1. LaPt₂ on top of CdZnTe₂(001): r²SCAN with HSE06 band edges (remark: this method failed its lab check) ΦBn 0.20 eV, ΦBp 1.28 eV
2. InP/In₀.₆₂₅Ga₀.₃₇₅As₀.₆₂₅P₀.₃₇₅ interface (substrate: InP(001)): HSE06 + spin-orbit coupling conduction band offset ΔEc (positive if lower in InP) -0.190 eV, valence band offset ΔEv (positive if lower in In₀.₆₂₅Ga₀.₃₇₅As₀.₆₂₅P₀.₃₇₅) -0.323 eV, calculated bandgap of InP 1.384 eV, calculated bandgap of In₀.₆₂₅Ga₀.₃₇₅As₀.₆₂₅P₀.₃₇₅ 0.871 eV
3. GaP₀.₂₅Sb₀.₇₅/In₀.₆₈₇₅Al₀.₃₁₂₅As interface (substrate: InP(001)): HSE06 + spin-orbit coupling conduction band offset ΔEc (positive if lower in GaP₀.₂₅Sb₀.₇₅) -0.490 eV, valence band offset ΔEv (positive if lower in In₀.₆₈₇₅Al₀.₃₁₂₅As) 0.636 eV, calculated bandgap of GaP₀.₂₅Sb₀.₇₅ 0.858 eV, calculated bandgap of In₀.₆₈₇₅Al₀.₃₁₂₅As 1.003 eV
4. β-AlGaO₃/β-Al₀.₇₅Ga₁.₂₅O₃ interface (substrate: β-AlGaO₃(001)): a dielectric-dependent hybrid + spin-orbit coupling (remark: this method failed a lab check: barrier for holes) valence band offset ΔEv (positive if lower in β-Al₀.₇₅Ga₁.₂₅O₃) -0.074 eV
5. amorphous HfSiO₄/crystalline Nb₃Ni interface, with 7 O/nm² at the interface: r²SCAN with HSE06 band edges (remark: a learned potential made the glass; doubtful) ΦBp 4.385 eV
6. I-42d ZnGeAs2(100) on Fd-3m Ge(100), fit 2: r²SCAN+rVV10 (remark: this method missed its lab check) valence band offset ΔEv (positive if lower in Ge) -0.17 eV, conduction band offset ΔEc (positive if lower in Ge) 0.06 eV
7. FePd(100)/InGaSb₂(100) [zincblende (110)] contact: r²SCAN+rVV10 with HSE06 band edges (remark: this method failed a lab check: a barrier's change between two metals on one substrate) ΦBn 0.03 eV, ΦBp 0.09 eV
8. FeZn₁₃ on top of GaN(10-10): r²SCAN with HSE06 band edges (remark: this method failed its lab check) ΦBn 1.21 eV, ΦBp 1.94 eV
9. double-layer VSe₂: r²SCAN+rVV10 (remark: this method failed a lab check: work of separation) energy per unit area required to separate the layers 0.352 J m-2
10. I4/mmm Ba2ZrO4(001) on P-4m2 HgCdTe2(001) [zincblende (100)]: r²SCAN+rVV10 with HSE06 band edges valence band offset ΔEv (positive if lower in HgCdTe₂) -1.01 eV, conduction band offset ΔEc (positive if lower in HgCdTe₂) 3.17 eV
11. Zr(0001)/La₂O₃(0001) stack: r²SCAN+rVV10 interface spacing 1.41 Å
12. PtO₂(110) deposited on RuAs₂(101): r²SCAN+rVV10 work per unit area to separate the interface into two free surfaces 2.64 J m-2, shortest film–substrate distance 1.87 Å, interfacial dipole energy 2.15 eV
13. amorphous Si₀.₈La₀.₂O₁.₉ on 1L MoTe₂: DFT-r2SCAN (remark: a learned potential made the glass; this method failed its lab check) insulator mass density ρ 3.149 g/cm3, insulator ε∞ 2.517
14. Ir(001)/CaF₂(110) stack: r²SCAN+rVV10 with HSE06 band edges ΦBn 4.63 eV
15. P-3m1 BaMg2As2(0001) on Pnma Sb2S3(100): r²SCAN+rVV10 with HSE06 band edges valence band offset ΔEv (positive if lower in Sb₂S₃) 0.91 eV, conduction band offset ΔEc (positive if lower in Sb₂S₃) 0.70 eV
16. Al(001) on Li-ended LiAlO2(101) (γ-LiAlO2 structure): r²SCAN+rVV10 with HSE06 band edges ΦBn 2.68 eV
17. VRh₃(111) deposited on SnS₂(0001): r²SCAN+rVV10 shortest film–substrate distance 2.21 Å, interfacial dipole energy -0.87 eV
18. amorphous Al₂O₃/crystalline WN interface: r²SCAN with HSE06 band edges (remark: a learned potential made the glass; doubtful) ΦBp 3.551 eV
19. oxygen substituted for nitrogen at the interface of AlN grown on GaN(0001), 2.85×10¹⁴ atoms/cm²: DFT-r2SCAN energy to transfer the dopant from the GaN interior to the interface 0.14 eV, energy to transfer the dopant from the AlN interior to the interface -0.46 eV, partitioning energy (bulk AlN minus bulk GaN) 0.61 eV
20. F-43m BeTe(100) on I4mm Pb2ZrTiO6(110) [perovskite (100)]: r²SCAN+rVV10 work per unit area to separate the interface into two free surfaces 1.63 J m-2, shortest film–substrate distance 1.50 Å, interfacial dipole energy 1.51 eV
21. Ag(110) deposited on MgGeAs₂(110): r²SCAN+rVV10 (remark: this method failed a lab check: work of separation) work per unit area to separate the interface into two free surfaces 1.29 J m-2
22. CoSi₂(111) deposited on AgGaS₂(110): r²SCAN+rVV10 shortest film–substrate distance 2.27 Å, interfacial dipole energy 0.55 eV
23. tetragonal PbTiO₃(100)/PtF₄(100): r²SCAN+rVV10 with HSE06 band edges valence band offset ΔEv (positive if lower in PtF₄) 1.10 eV, conduction band offset ΔEc (positive if lower in PtF₄) 0.66 eV
24. monolayer SnS on Ir(110): r²SCAN+rVV10 (remark: the sheet didn't stay whole) unrelaxed work of separation W_sep 3.705 J m-2, interface distance d 1.727 Å, contact work function 4.943 eV, shift of the vacuum level caused by the 2D overlayer -1.012 eV
25. substitutional Sn impurity (Ge or Si site) at the SiO₂/Si₀.₇₅Ge₀.₂₅(001) interface, 1.66×10¹⁴ atoms/cm²: DFT-HSE06 (remark: energies inside the oxide are probably several eV too high; an idealized interface; this method failed its lab check) energy at the Si site in bulk Si₀.₇₅Ge₀.₂₅ relative to the main interface site 0.11 eV, relative energy ΔE at the substitutional Si site in the third atomic layer of Si₀.₇₅Ge₀.₂₅ (main interface site taken as zero) 0.06 eV, relative energy ΔE at the substitutional Ge site in the third atomic layer of Si₀.₇₅Ge₀.₂₅ (main interface site taken as zero) 0.00 eV, energy at the Si site in bulk SiO₂ relative to the main interface site 4.46 eV
26. amorphous ZrO₂/crystalline PtW interface, with 7 O/nm² at the interface: DFT-r2SCAN (remark: a learned potential made the glass; this method failed its lab check) EWF 5.282 eV
27. Ge substituting for Al, Ga or In at the In₀.₅Al₀.₅P/In₀.₅Ga₀.₅P(001) interface, 1.55×10¹⁴ atoms/cm²: DFT-r2SCAN energy at the Ga site in bulk In₀.₅Ga₀.₅P relative to the main interface site 0.03 eV, energy at the In site in bulk In₀.₅Ga₀.₅P relative to the main interface site -0.01 eV, relative energy when substituting for In in the 8th In₀.₅Ga₀.₅P atomic layer (main interface site = 0) -0.01 eV, relative energy E_rel at the gallium site in the 4th atomic plane of In₀.₅Ga₀.₅P (main interface site as reference) 0.05 eV, energy at the Ga site in the second atomic layer of In₀.₅Ga₀.₅P relative to the main interface site 0.05 eV, energy at the In site in the second atomic layer of In₀.₅Ga₀.₅P relative to the main interface site 0.00 eV
28. Gd₃Ga₅O₁₂(110) deposited on La₂O₂Te(103): r²SCAN+rVV10 work per unit area to separate the interface into two free surfaces 1.35 J m-2, shortest film–substrate distance 1.90 Å, interfacial dipole energy -0.33 eV
29. TiAl(001)/In₂O₃(110) contact: r²SCAN+rVV10 with HSE06 band edges (remark: this method failed a lab check: a barrier's change between two metals on one substrate) ΦBn -0.53 eV, ΦBp 3.13 eV
30. Au(111)/diamond-structured C(001) stack: r²SCAN+rVV10 with HSE06 band edges ΦBn 4.20 eV
31. SiGe(110) deposited on CaZrO₃(100): r²SCAN+rVV10 work per unit area to separate the interface into two free surfaces 1.96 J m-2, shortest film–substrate distance 1.70 Å, interfacial dipole energy 1.79 eV
32. amorphous HfO₂/crystalline W₃VN₄ interface, with 4.5 O/nm² at the interface: r²SCAN with HSE06 band edges (remark: a learned potential made the glass; doubtful) ΦBp 3.108 eV